Compound	Symmetry	Functional	Bulk resistivity × MFP, basal plane [10⁻¹⁶ Ω m²]	ρ$_{0λ}$ along c [10⁻¹⁶ Ω m²]	Poisson's ratio from the Hill-averaged bulk and shear moduli	Longitudinal wave velocity of the polycrystalline aggregate [km/s]	Shear sound speed (polycrystalline) [km/s]	Debye characteristic temperature from elastic data [K]
LaRh$_{2}$B$_{2}$N	I4/mmm	PBEsol	20.97	17.59	0.321	6.263	3.219	464.6